Computed values

When In3GaSe4 (Cmcm) is calculated with optB86b-vdW (remark: doubtful: it includes the strain energy of another functional's geometry), the heat of formation is -0.5 eV atom⁻¹. We ran DFT (r2SCAN) on AuCuGa₂TeSe₃ (Cm, no. 8) (remark: doubtful: the gap is so narrow that the bands may be inverted) and found that its orientationally averaged effective hole mass (harmonic average) is 0.836 mₑ.